{"formula": "aqueous reaction with reactants H2O and Si(GeH3)2(SiH3)(SiH2OH) and products SiH2(OH)2 and SiH(GeH3)2(SiH3)", "case": "1 M undissociated species in pure water, implicit solvent only", "xc": "DLPNO-CCSD(T)/CBS//B3LYP-D4 plus ωB97M-V/SMD solvation", "remark": "checked against only a few measurements", "reaction free energy at 25 °C [kJ mol⁻¹]": -98.4}
{"formula": "aqueous reaction with reactants SiF(OH)2(CH3) and H2O and products CH4 and SiF(OH)3", "case": "1 M undissociated species in pure water, implicit solvent only", "xc": "ωB97M-V/C-PCM//B3LYP-D4", "remark": "checked against only a few measurements", "reaction free energy at 25 °C [kJ mol⁻¹]": -102.4}